DFT results

| Compound | Symmetry | System | Method | Result | expt. |
|---|---|---|---|---|---|
| Zr3AuZn2 | P4mm, #99 | - | r2SCAN | density 8.725 g cm⁻³; average nearest-neighbor distance 2.853 angstrom; lattice parameter along the a axis 3.377 angstrom; lattice constant c 10.04 angstrom; ⟨dNN⟩ (Au site, 14-fold coordination) 3.042 angstrom | - |
| ZrTiRu | I4mm, #107 | - | r2SCAN | density 7.775 g cm⁻³; average nearest-neighbor distance 2.713 angstrom; lattice parameter along the a axis 3.176 angstrom; lattice constant c 10.17 angstrom; ⟨dNN⟩ (Ti site, 13-fold coordination) 2.953 angstrom | - |
| LaSc2InN | P4/mmm, #123 | - | r2SCAN | density 5.608 g cm⁻³; average nearest-neighbor distance 2.530 angstrom; lattice parameter along the a axis 4.595 angstrom; lattice constant c 5.015 angstrom; ⟨dNN⟩ (La site, 2-fold coordination) 2.507 angstrom | - |
| BaSrCoNiO6 | F-43m | - | PBEsol | density 6.502 g cm⁻³; average nearest-neighbor distance 2.062 angstrom; lattice parameter along the a axis 7.652 angstrom; ⟨dNN⟩ (Co site, 6-fold coordination) 1.897 angstrom | - |
| Lu2InGe | Amm2, #38 | - | r2SCAN | density 9.443 g cm⁻³; average nearest-neighbor distance 2.854 angstrom; lattice parameter along the a axis 4.031 angstrom; unit-cell edge length b 4.331 angstrom; lattice constant c 10.82 angstrom; ⟨dNN⟩ (Lu site, 7-fold coordination) 3.078 angstrom | - |
| Sc3RuCu2 | P4/mmm, #123 | - | r2SCAN | density 5.986 g cm⁻³; average nearest-neighbor distance 2.777 angstrom; lattice parameter along the a axis 3.223 angstrom; lattice constant c 9.692 angstrom; ⟨dNN⟩ (Cu site, 14-fold coordination) 2.993 angstrom | - |
| HfAuLi2 | F-43m | - | r2SCAN | density 9.748 g cm⁻³; average nearest-neighbor distance 2.782 angstrom; lattice parameter along the a axis 6.425 angstrom; ⟨dNN⟩ (Li site, 8-fold coordination) 2.782 angstrom | - |
| V2Nb3N5 | P-6m2, #187 | - | PBEsol | density 7.644 g cm⁻³; average nearest-neighbor distance 2.144 angstrom; lattice parameter along the a axis 2.860 angstrom; lattice constant c 13.82 angstrom; ⟨dNN⟩ (V site, 6-fold coordination) 2.095 angstrom | - |
| La4Sc2O9 | P3m1, #156 | - | PBEsol | density 6.097 g cm⁻³; average nearest-neighbor distance 2.252 angstrom; lattice parameter along the a axis 3.768 angstrom; lattice constant c 17.48 angstrom; ⟨dNN⟩ (Sc site, 4-fold coordination) 2.141 angstrom | - |
| MgSn2HgTe4 | P2/m, #10 | - | PBEsol | density 7.011 g cm⁻³; average nearest-neighbor distance 3.020 angstrom; lattice parameter along the a axis 7.491 angstrom; unit-cell edge length b 4.316 angstrom; lattice constant c 7.614 angstrom; conventional unit cell angle β 110.6 ° | - |
| ZrSiC2 | Cm, #8 | - | r2SCAN | density 4.795 g cm⁻³; average nearest-neighbor distance 1.926 angstrom; lattice parameter along the a axis 11.29 angstrom; unit-cell edge length b 3.257 angstrom; lattice constant c 5.506 angstrom; conventional unit cell angle β 101.4 ° | - |
| Cs2KLa3Te5Se | P1, #1 | - | r2SCAN | density 4.797 g cm⁻³; average nearest-neighbor distance 3.286 angstrom; lattice parameter along the a axis 8.159 angstrom; unit-cell edge length b 8.159 angstrom; lattice constant c 9.036 angstrom; average distance from Te to its 3 nearest neighbors 3.264 angstrom | - |
| CaMgInZn3 | I4/mmm, #139 | - | r2SCAN | density 5.161 g cm⁻³; average nearest-neighbor distance 2.912 angstrom; lattice parameter along the a axis 4.876 angstrom; lattice constant c 20.32 angstrom; average distance from Mg to its 14 nearest neighbors 3.105 angstrom; average distance from In to its 14 nearest neighbors 3.109 angstrom | - |
| LiSbTe2 | R-3m | - | r2SCAN | density 5.585 g cm⁻³; average nearest-neighbor distance 3.045 angstrom; lattice parameter along the a axis 4.320 angstrom; lattice constant c 21.19 angstrom; ⟨dNN⟩ (Li site, 6-fold coordination) 3.033 angstrom | - |
| C15 NbCr2 | Fd-3m | +1% biaxial strain in the (001) plane | r2SCAN | density 7.868 g cm⁻³; average nearest-neighbor distance 2.573 angstrom; shortest Cr–X distance (X in the first shell) 2.440 angstrom; maximum first-shell bond length around chromium 2.469 angstrom; strain component in the direction normal to (001) -1.398 % | unstrained NbCr2 (C15, Fd-3m): density 7.7 g/cm³ (298 K) |
| HfTiCN | Pmma, #51 | - | r2SCAN | density 9.448 g cm⁻³; average nearest-neighbor distance 2.186 angstrom; lattice parameter along the a axis 5.256 angstrom; unit-cell edge length b 3.144 angstrom; lattice constant c 5.369 angstrom; ⟨dNN⟩ (Ti site, 6-fold coordination) 2.231 angstrom | - |